Task: estimate the r2SCAN result for NiAs-type IrSn.
Answer: net spin moment 0.0 μ_B/atom

Q: What does r2SCAN give for SmNi4In in F-43m (remark: 4f moments left out)?
A: The net spin moment is 0.0 μ_B/atom.